formula	symmetry	functional	remark	thermopower S (undoped, T = 600 K) [μV K⁻¹]
La5GaTe8	I-4	r2SCAN+SOC	The undoped crystal's own electrons and holes change the coefficient by 10 μV/K or more up to 10¹⁸ per cm³ at 900 K, and the second set's often at heavier doping and lower temperature too. Those values hang on the gap, and on giving electrons and holes the same relaxation time. r2SCAN usually makes a gap too narrow. HSE06 gives these bands a gap of 1.38 eV	-31